Formula & Space group & System & Theory & Remark & γ_surf [J m⁻²] \\
\hline
orthorhombic Sc2Cu2Sn (110) surface & Cmmm & 3.9 Å thick & HSE06 & doubtful: it includes the strain energy of another functional's geometry & 1.44 \\
hexagonal LuRhSn (10-10) surface & P-62m & 19.5 Å thick & HSE06 & doubtful: it includes the strain energy of another functional's geometry & 1.48 \\
tetragonal Ni4Cu4Zn (001) surface & I4/mmm & 7.1 Å thick & r2SCAN & - & 2.09 \\
tetragonal MnFe2Pt (100) surface & I4/mmm & 3.6 Å thick & HSE12s & not the ground state; doubtful: it includes the strain energy of another functional's geometry & 1.27 \\
rhombohedral KUF6 (11-20) surface & R-3 & 7.7 Å thick & r2SCAN & - & 0.13 \\
tetragonal Ir5CoAl4 (110) surface & P4/mmm & 4.2 Å thick & PET-OMat-S (machine-learned potential) & - & 2.03 \\
trigonal Ru3Co2 (10-10) surface & P-3m1 & 4.6 Å thick & r2SCAN & doubtful: it includes the strain energy of another functional's geometry & 2.60 \\
monoclinic TiSiO4 (titanium orthosilicate) & P21/c & (001) face, 9.5 Å thick & optPBE-vdW & doubtful: it includes the strain energy of another functional's geometry & 1.20 \\
BaZrIr & P4/nmm & (100) surface, 7.0 Å film & optB88-vdW & doubtful: it includes the strain energy of another functional's geometry & 1.16 \\
tetragonal Sn3Te (110) surface & P4/mmm & 6.1 Å thick & HSE06 & doubtful: it includes the strain energy of another functional's geometry & 0.25 \\
orthorhombic Sn3O4 (tritin tetroxide) & Pbam & (100) face, 18.2 Å thick & PET-OMAD-S (machine-learned potential) & - & 0.28 \\
Ca3NiAl3Si2 & P-62m & (10-10) surface, 5.9 Å film & HSE06 & doubtful: it includes the strain energy of another functional's geometry & 1.25 \\
tetragonal La2Pd2Ge (101) surface & P4/mbm & 10.6 Å thick & r2SCAN & - & 0.97 \\
Nb2O3 & C2/c & (100) surface, 8.2 Å film & HISS+SOC & doubtful: it includes the strain energy of another functional's geometry & 1.34 \\
tetragonal BaCuAlSi2 (100) surface & I-4m2 & 8.7 Å thick & r2SCAN & - & 0.83 \\
orthorhombic Pd2B (010) surface & Pnnm & 12.7 Å thick & PBEsol & - & 1.86 \\